Simulation summary

When triclinic C<sub>2</sub>H<sub>7</sub>N<sub>3</sub>S<sub>2</sub> [P-1] (3 GPa) is calculated with r2SCAN+rVV10 (remark: doubtful: the cell may not be fully relaxed), the hole mass (harmonic mean over directions) is 3.276 m_e.

When tetragonal Sr<sub>2</sub>Pt<sub>3</sub>LiSb<sub>4</sub> [P-4m2] is calculated with HSEsol, the density of states within about 0.2 eV of the Fermi level is 0.299 states/eV per atom.

When monoclinic Ta<sub>2</sub>CrWN<sub>2</sub> [P2<sub>1</sub>/m] is calculated with r2SCAN meta-GGA, the density of states within about 0.4 eV of the Fermi level is 0.295 states/eV per atom.

When rhombohedral B<sub>2</sub>AsBi [R3m] (using the B<sub>2</sub>AsSb cell parameters) is calculated with r2SCAN+SOC (remark: doubtful: the gap is so narrow that the bands may be crossed or inverted), the calculated band gap is 0.0 eV.